Simulation summary

formula  case  functional  remark  result
F-43m 3C-SiC with As impurities filling 3.7% of the Si sites (N_As = 1.8×10²¹ cm⁻³)  periodic array of neutral dopants, at the undoped r2SCAN lattice, no spin-orbit coupling  HSE06 on r2SCAN geometries  this method missed its lab check  theoretical carrier-induced bandgap shift at matched electron density (undoped host, uniform neutralising background) -0.076 eV; optical mass m_opt with the donors replaced by host atoms and jellium at the same free-electron count 0.363 m_e; bare plasma frequency ω_p of the dopant-free host with equally many electrons in jellium 2.61 eV
bulk ZnO (P63mc) in which indium occupies 2.78% of the zinc positions (impurity density 1.2×10²¹ cm⁻³)  periodic array of neutral dopants, at the undoped r2SCAN lattice, no spin-orbit coupling  LAK on r2SCAN geometries  the same calculation in HSE06 missed its lab check  theoretical carrier-induced bandgap shift at matched electron density (undoped host, uniform neutralising background) -0.009 eV; increase in the absorption threshold energy on adding the same number of electrons to the undoped host in jellium 1.313 eV; optical mass m_opt with the donors replaced by host atoms and jellium at the same free-electron count 0.469 m_e; bare plasma frequency ω_p of the dopant-free host with equally many electrons in jellium 1.86 eV
β-phase Ga2O3 (C2/m) at a doping level of 1.6×10²¹ cm⁻³ (Zr substituting for 4.17% of the Ga atoms)  periodic array of neutral dopants, site beside 6 O, at the undoped r2SCAN lattice, site symmetry m, no spin-orbit coupling  TASK on r2SCAN geometries  the same calculation in HSE06 missed its lab check  theoretical carrier-induced bandgap shift at matched electron density (undoped host, uniform neutralising background) -0.056 eV; increase in the absorption threshold energy on adding the same number of electrons to the undoped host in jellium 1.247 eV; optical mass m_opt with the donors replaced by host atoms and jellium at the same free-electron count 0.490 m_e; bare plasma frequency ω_p of the dopant-free host with equally many electrons in jellium 2.11 eV
ZnO (P63mc) with Ga on 6.25% of the Zn sites (2.6×10²¹ cm⁻³)  periodic array of neutral dopants, at the undoped r2SCAN lattice, no spin-orbit coupling  HSE06 on r2SCAN geometries  this method missed its lab check  theoretical carrier-induced bandgap shift at matched electron density (undoped host, uniform neutralising background) -0.273 eV; increase in the absorption threshold energy on adding the same number of electrons to the undoped host in jellium 1.819 eV; optical mass m_opt with the donors replaced by host atoms and jellium at the same free-electron count 0.531 m_e; bare plasma frequency ω_p of the dopant-free host with equally many electrons in jellium 2.62 eV
monoclinic β-Ga2O3 (C2/m) with 2.5% of the Ga atoms replaced by Zr (9.5×10²⁰ cm⁻³)  periodic array of neutral dopants, site beside 6 O, at the undoped r2SCAN lattice, no spin-orbit coupling  r2SCAN meta-GGA  the same calculation in HSE06 missed its lab check  theoretical carrier-induced bandgap shift at matched electron density (undoped host, uniform neutralising background) -0.012 eV; increase in the absorption threshold energy on adding the same number of electrons to the undoped host in jellium 1.039 eV; optical mass m_opt with the donors replaced by host atoms and jellium at the same free-electron count 0.425 m_e; bare plasma frequency ω_p of the dopant-free host with equally many electrons in jellium 1.76 eV
2H-WSe2 (P63/mmc) with V on 2% of the W sites (3.2×10²⁰ cm⁻³)  bulk layered crystal, periodic array of neutral dopants, at the undoped r2SCAN+rVV10 lattice, no spin-orbit coupling  r2SCAN on r2SCAN+rVV10 geometries  the same calculation in HSE06 missed its lab check  theoretical E_g(charged) − E_g(neutral) for the undoped host with as many holes in jellium 0.005 eV
heavily doped Si (Fd-3m) with As substituting for 0.781% of the host atoms (3.9×10²⁰ cm⁻³)  periodic array of neutral dopants, at the undoped r2SCAN lattice, no spin-orbit coupling  HSE06 on r2SCAN geometries  this method missed its lab check  theoretical carrier-induced bandgap shift at matched electron density (undoped host, uniform neutralising background) -0.014 eV; optical mass m_opt with the donors replaced by host atoms and jellium at the same free-electron count 0.332 m_e; bare plasma frequency ω_p of the dopant-free host with equally many electrons in jellium 1.27 eV
GaAs (F-43m) with Sn on 3.12% of the Ga sites (6.9×10²⁰ cm⁻³)  periodic array of neutral dopants, at the undoped r2SCAN lattice, no spin-orbit coupling  r2SCAN meta-GGA  the same calculation in HSE06 missed its lab check  theoretical carrier-induced bandgap shift at matched electron density (undoped host, uniform neutralising background) -0.004 eV
1.0×10²¹ cm⁻³ Al-doped SiC (polytype 4H, P63mc, Si-site dopant fraction 2.08%)  periodic array of neutral dopants, site beside 4 C (hexagonal), at the undoped r2SCAN lattice, site symmetry 3m, no spin-orbit coupling  LAK on r2SCAN geometries  the same calculation in HSE06 missed its lab check; another form is close in energy, and other methods may prefer it  theoretical E_g(charged) − E_g(neutral) for the undoped host with as many holes in jellium 0.026 eV; hole optical mass in the jellium-doped pure host at equal carrier density 1.07 m_e; unscreened plasma energy of the pristine host with as many holes and a uniform compensating background charge 1.14 eV
β-Ga2O3 (C2/m) with Ge on 1.67% of the Ga sites (6.3×10²⁰ cm⁻³)  periodic array of neutral dopants, site beside 4 O, at the undoped r2SCAN lattice, site symmetry m, no spin-orbit coupling  TASK on r2SCAN geometries  the same calculation in HSE06 missed its lab check; another form is close in energy, and other methods may prefer it  theoretical carrier-induced bandgap shift at matched electron density (undoped host, uniform neutralising background) -0.024 eV; increase in the absorption threshold energy on adding the same number of electrons to the undoped host in jellium 0.761 eV; optical mass m_opt with the donors replaced by host atoms and jellium at the same free-electron count 0.405 m_e; bare plasma frequency ω_p of the dopant-free host with equally many electrons in jellium 1.47 eV
P-4m2 phase of Si3Ge with indium substituted for 2.08% of its silicon atoms (7.5×10²⁰ dopants per cm³)  ordered alloy, periodic array of neutral dopants, site beside 2 Si and 2 Ge, at the undoped r2SCAN lattice, site symmetry mm2, no spin-orbit coupling  TASK on r2SCAN geometries  the same calculation in HSE06 missed its lab check; another form is close in energy, and other methods may prefer it  theoretical E_g(charged) − E_g(neutral) for the undoped host with as many holes in jellium 0.017 eV; hole optical mass in the jellium-doped pure host at equal carrier density 0.316 m_e; unscreened plasma energy of the pristine host with as many holes and a uniform compensating background charge 1.81 eV
SiGe (F-43m) with Bi replacing 3.7% of the Ge atoms (8.7×10²⁰ cm⁻³)  ordered alloy, periodic array of neutral dopants, at the undoped r2SCAN lattice, no spin-orbit coupling  HSE06 on r2SCAN geometries  this method missed its lab check  theoretical carrier-induced bandgap shift at matched electron density (undoped host, uniform neutralising background) -0.036 eV; optical mass m_opt with the donors replaced by host atoms and jellium at the same free-electron count 0.361 m_e; bare plasma frequency ω_p of the dopant-free host with equally many electrons in jellium 1.82 eV